First-principles data

formula & system & functional & remark & A_iso(¹⁷⁷Hf) [MHz] & ¹⁷⁷Hf dipolar HFC A_dip (A∥ = A_iso + 2A_dip) [MHz] \\
\hline
ferroelectric orthorhombic HfO2 & lanthanum substituting for hafnium (La_Hf), charge +1, spin 1, about C1 symmetry, nucleus: Hf with 7 O at 2.02 to 2.30 Å, 5.13 Å from the atom with the most spin, mean of 2 alike & DD-PBE0 on HSE06 geometries & a lower, rearranged state exists; the defect's images may have set the spin's place; the electron may be partly the host's own; the isotropic part lacks core polarization & -12.0 & -0.48 \\